Calculated properties

## gas-phase reaction W(CO)5(PF3) → W(CO)5 + PF3
a collision-limit estimate on CCSD(T)//PBE0-D3(BJ) results
remark: not checked against measurements
upper-limit estimate of log10(k∞ / s⁻¹) at T = 200 °C: -1.4
upper-limit estimate of log10(k∞ / s⁻¹) at T = 300 °C: 2.2
upper-limit estimate of log10(k∞ / s⁻¹) at T = 400 °C: 4.6

## gas-phase reaction Li(Me-amd) → Li + Me-amd, Me-amd: N,N'-dimethylacetamidinato
a collision-limit estimate on CCSD(T)//PBE0-D3(BJ) results
remark: not checked against measurements; the program warned about an electronic state
upper-limit estimate of log10(k∞ / s⁻¹) at T = 200 °C: -24.2
upper-limit estimate of log10(k∞ / s⁻¹) at T = 300 °C: -17.1
upper-limit estimate of log10(k∞ / s⁻¹) at T = 400 °C: -12.1

## gas-phase reaction TiCpI3 → TiCpI2 + I
a collision-limit estimate on PBE0-D3(BJ) results
remark: not checked against measurements
upper-limit estimate of log10(k∞ / s⁻¹) at T = 200 °C: -5.8
upper-limit estimate of log10(k∞ / s⁻¹) at T = 300 °C: -1.9
upper-limit estimate of log10(k∞ / s⁻¹) at T = 400 °C: 0.9

## gas-phase reaction [Mg(Me-amd)2]2 → 2 Mg(Me-amd)2, Me-amd: N,N'-dimethylacetamidinato
a collision-limit estimate on r²SCAN-D4//PBE0-D3(BJ) results
remark: not checked against measurements
upper-limit estimate of log10(k∞ / s⁻¹) at T = 200 °C: 5.2
upper-limit estimate of log10(k∞ / s⁻¹) at T = 300 °C: 7.7
upper-limit estimate of log10(k∞ / s⁻¹) at T = 400 °C: 9.4